First-principles data

With DD-RSH-CAM, we obtain for the point defect Ar$_{i}$ in w-AlN a d$_{NN}$(Ar–Al) at q = +2 of 2.28 Å, a d$_{NN}$(Ar–N) at q = +1 of 2.03 Å and a d$_{NN}$(Ar–Al) at q = 0 of 2.06 Å.
With HSE, we obtain for interstitial Ar in CuAu-ordered GaAlAs2 (P-4m2) (an ordered alloy) a d$_{NN}$(Ar–Al) at q = 0 of 2.55 Å.